Computed values

Ni3Sn3Bi (Cm) by DFT (PBE) → density of states within about 0.2 eV of the Fermi energy 0.493 states/eV per atom
NbN (Fm-3m) by DFT (PBEsol) → density of states within about 0.2 eV of the Fermi energy 0.495 states/eV per atom, average vF 8.355 10⁵ m/s
rhombohedral Fe3Co4 (R-3m) by DFT (PBE) → density of states within about 0.2 eV of the Fermi energy 1.557 states/eV per atom
cubic CaIn (Pm-3m) by PBEsol+SOC (remark: doubtful) → density of states within about 0.2 eV of the Fermi energy 0.489 states/eV per atom
trigonal HfNb3Mo2C3 (P3m1) by DFT (PBEsol) → density of states within about 0.2 eV of the Fermi energy 0.494 states/eV per atom
Cu2PbSnTe4 (I-4), +2.4% biaxial strain in the (100) plane by DFT (PBEsol) → density of states within about 0.2 eV of the Fermi energy 0.470 states/eV per atom, total energy per atom referenced to zero strain 2.484 meV/atom, mean in-plane stress σ∥ (positive = tensile) 0.550 GPa
ZnZrH6 (R-3m) by DFT (PBE) → density of states within about 0.2 eV of the Fermi energy 0.058 states/eV per atom
cubic NdMnO3 (Pm-3m) by r²SCAN+rVV10 (remark: not the ground state) → density of states within about 0.2 eV of the Fermi energy 1.408 states/eV per atom, degree of spin polarisation around EF 100 %, maximum local spin moment 3.418 μB [observed: NdMnO3 (orthorhombic perovskite, Pnma): ordered moment = 4.1 μB (for Mn, 2 K, A-type antiferromagnetic Mn order, neutron powder diffraction)]
hexagonal NiCu (P-6m2) by DFT (PBE) (remark: doubtful) → density of states within about 0.2 eV of the Fermi energy 0.893 states/eV per atom
Pt3Ga2Sb2 (C2/m) by r2SCAN meta-GGA → density of states within about 0.2 eV of the Fermi energy 0.326 states/eV per atom
tetragonal ordered Mg0.5Zn2.5Sb2 (P-42m), at 4.5 GPa by PBEsol+D3(BJ) (remark: doubtful) → density of states within about 0.2 eV of the Fermi energy 0.172 states/eV per atom
tetragonal MnFePt3Ni3 (P-4m2) by DFT (PBE) → density of states within about 0.2 eV of the Fermi energy 0.654 states/eV per atom, degree of spin polarisation around EF -28.34 %, maximum local spin moment 3.647 μB
trigonal Hf3AuZn2 (P-3m1) by DFT-LDA → density of states within about 0.2 eV of the Fermi energy 0.966 states/eV per atom
trigonal LiGaSSe (P3m1), under biaxial strain of +2% in the (0001) plane by r²SCAN+rVV10 → density of states within about 0.2 eV of the Fermi energy 0.145 states/eV per atom
monoclinic TaNb3C2N2 (C2/m) by PW91 → density of states within about 0.2 eV of the Fermi energy 0.351 states/eV per atom
hexagonal CoRu2Ni (P-6m2), lattice parameters set to MoRu2Ni values by WC → density of states within about 0.2 eV of the Fermi energy 1.695 states/eV per atom, average vF 2.372 10⁵ m/s, maximum local spin moment 0.000 μB
tetragonal Zr2NTe (P4/mmm) by MS2 → density of states within about 0.2 eV of the Fermi energy 0.749 states/eV per atom, average vF 5.795 10⁵ m/s
Zr2HfN3 (P-3m1) by rev-vdW-DF2 → density of states within about 0.2 eV of the Fermi energy 0.303 states/eV per atom
TaPtS4 (P2/m) by rev-vdW-DF2 → density of states within about 0.2 eV of the Fermi energy 0.560 states/eV per atom
Sr2ZrNbO6 (P4/mmm) by DFT (PBE) → density of states within about 0.2 eV of the Fermi energy 0.230 states/eV per atom
cubic ordered Ta0.75Nb0.25C (Pm-3m) by revPBE (remark: doubtful) → density of states within about 0.2 eV of the Fermi energy 0.342 states/eV per atom
orthorhombic ordered Ta1.5Nb1.5Ga (Pmm2) by DFT (PBE) → density of states within about 0.2 eV of the Fermi energy 1.313 states/eV per atom
tetragonal ordered Zr0.5Ti0.5N (P4/mmm) by PW91 → density of states within about 0.2 eV of the Fermi energy 0.428 states/eV per atom, average vF 7.100 10⁵ m/s
monoclinic Fe5Ni3 (C2), [010] axis strained uniaxially by -4.5% by DFT (PBEsol) → density of states within about 0.2 eV of the Fermi energy 0.954 states/eV per atom, degree of spin polarisation around EF -35.52 %, maximum local spin moment 2.528 μB, total energy per atom referenced to zero strain 11.24 meV/atom, uniaxial stress σ (positive in tension) -6.632 GPa
orthorhombic Ti3MoN2 (Imm2), [010] axis strained uniaxially by -1.5% by r2SCAN meta-GGA → density of states within about 0.2 eV of the Fermi energy 0.631 states/eV per atom
rhombohedral Co3NiSi4 (R3), at 8 GPa by DFT (PBE) → density of states within about 0.2 eV of the Fermi energy 0.389 states/eV per atom
rhombohedral Ti2CN (R-3m), under +6.75% shear between [0001] and [11-20] by DFT-LDA → density of states within about 0.2 eV of the Fermi energy 0.333 states/eV per atom, average vF 5.788 10⁵ m/s
Ba2MnNiO6 (P4/mmm), +1% uniaxial strain along [110] by revPBE → density of states within about 0.2 eV of the Fermi energy 0.994 states/eV per atom, degree of spin polarisation around EF -0.06 %, maximum local spin moment 2.480 μB
cubic K2TaCl6 (Fm-3m) by DFT (PBE) → density of states within about 0.2 eV of the Fermi energy 0.801 states/eV per atom
CuSnAl2S5 (P3m1) by r²SCAN+rVV10 → density of states within about 0.2 eV of the Fermi energy 0.305 states/eV per atom
monoclinic Ta3PtSi4 (Pm), under biaxial strain of +1% in the (001) plane by DFT (PBEsol) → density of states within about 0.2 eV of the Fermi energy 0.508 states/eV per atom, total energy per atom referenced to zero strain 1.732 meV/atom, mean in-plane stress σ∥ (positive = tensile) 1.821 GPa
Nb2AsP (Imm2), +1% biaxial strain in the (100) plane by DFT (PBEsol) → density of states within about 0.2 eV of the Fermi energy 0.182 states/eV per atom, total energy per atom referenced to zero strain 2.829 meV/atom, mean in-plane stress σ∥ (positive = tensile) 2.991 GPa